DFT results

r2SCAN+rVV10 gives a surface O atom (bonded to 3 Al, and to Zr of the adsorbate; 1.7 Å below the adsorbate-free surface's top heavy atom) beside intact adsorbed ZrCl4 on amorphous Al2O3 with 7.2 F per nm² (coverage 0.90 per nm²) (remark: one small patch, and a learned potential made the glass; the surface is metastable, as it has a lower form; a bond of the surface opens) a shortest bond length O-Al of 1.90 Å, a longest bond length O-Al of 1.97 Å and a bond length O-Zr (to the adsorbate) of 2.50 Å. r2SCAN+rVV10 predicts that Y–Sc co-doped polar o-phase Hf₀.₅Zr₀.₅O₂ (Pca2_1) with Y on 3.12% and Sc on 3.12% of cation sites, compensated by vacancies on 1.56% of O sites (0 GPa, Hf₁₅Zr₁₅YScO₆₃ quasirandom supercell, single configuration, single domain, 1-axis on the long axis, 3-axis on the polarization vector as defined from cubic fluorite) (remark: not checked against measurements) has a piezoelectric constant d33 of -2.2 pm/V, a piezoelectric constant d31 of -1.9 pm/V, a piezoelectric constant d32 of -2.3 pm/V, a piezoelectric constant d15 of -2.2 pm/V, a piezoelectric constant d24 of 7.8 pm/V and a piezoelectric constant d33,f of a clamped film (along c) of -3.50 pm/V. HSE06-D3(BJ)//r2SCAN+rVV10 with a CCSD(T) cluster correction gives the etch step (*CH2)(*O)2SiF + HF(g) + H2O(g) → (*CH2)(*O)SiF2 + *OH + H2O(g) (HF breaking the Si-O back bond, with H2O as the proton's relay; CH2 in place of one of the site's O neighbours) on (101) surface of α-cristobalite SiO₂ with a single-silanol density of 4.9 nm⁻² (1.63 nm² surface cell) (remark: r2SCAN+rVV10 missed its lab check on barriers) an activation barrier (from the adsorbed state) of 1.59 eV, a transition-state energy (relative to the separated reactants) of 0.41 eV and a reverse barrier (from the adsorbed products) of 0.59 eV. r2SCAN gives an O atom (bonded to 2 In, 1 Ga and 1 Zn; 2.81 Å from the defect) at an O vacancy holding one H (charge -1; as H on metal; the missing O was bonded to 3 In; nearest metals In at 1.7 Å, In at 2.1 Å, In at 2.3 Å, Ga at 3.0 Å and Zn at 3.1 Å) in amorphous indium gallium zinc oxide with an atomic ratio of In:Ga:Zn = 4:2:3 (remark: not checked against measurements; a learned potential made the glass; it may ionize in a larger cell; metals trap two of the electrons, and in HSE06 such forms are almost never as stable as charge +1; without the cell's charged background, about 0.2 eV higher per unit of positive charge; with the core hole its sign may differ) an initial-state O 1s binding-energy shift (relative to its element's mean in the defect-free film) of 0.01 eV and an initial-state O 1s binding-energy shift (relative to the same atom without the defect) of 0.12 eV.